Computed values

AM05 predicts that Ba6Au3As2P in Immm (remark: doubtful) has an electron effective mass m* of 0.12 m0.
DFT (r2SCAN) gives the (11-20) rhombohedral ordered Ga<sub>0.8</sub>Al<sub>0.2</sub>P surface in R3m, rhombohedral (thickness t = 5.8 Å) a computed band gap of 0.73 eV.
DFT-LDA predicts that the (110) cubic RuSr<sub>2</sub>H<sub>6</sub> surface in Fm-3m, cubic (thickness t = 10.6 Å) has a computed direct band gap of 1.803 eV.
hybrid DFT (HSE06) predicts that the neutral Al vacancy (11-fold site) in hexagonal Al<sub>6</sub>Pt<sub>4</sub>Ba in P-6m2, hexagonal (33 atoms per supercell, pure elements as reference) (remark: doubtful: it includes the strain energy of another functional's geometry) has an E<sub>f</sub> of 2.67 eV.